First-principles data

Calculations on a nanosheet of Au2BrI (P4_2cm) (4 layers) with optB88-vdW (remark: doubtful: the gap is so narrow that the bands may be inverted) yield an effective mass of electrons of 1.04 m0.
With TASK, we obtain for Tl2Rb3CsCl10 (Pmm2) an effective mass of electrons of 1.01 m0.
Calculations on Na3Li2SbO5 (Cm) with DFT-r2SCAN yield an effective mass of electrons of 0.43 m0.
Calculations on a nanosheet of AsSe2 (C2/m) (3 layers) with vdW-DF2 yield an effective mass of electrons of 0.21 m0.
With TPSS, we obtain for NaF3 (R-3m) an effective mass of electrons of 1.89 m0.
Calculations on SnKFBr2 (P2_1/m) with DFT (LDA) yield an effective mass of electrons of 0.52 m0.
Calculations on SnPb4GeBr12 (C2/m) with r²SCAN+rVV10 yield an effective mass of electrons of 0.50 m0.
Calculations on HgCdZnMgTe4 (I-4) with DFT-PBEsol yield an effective mass of electrons of 0.07 m0.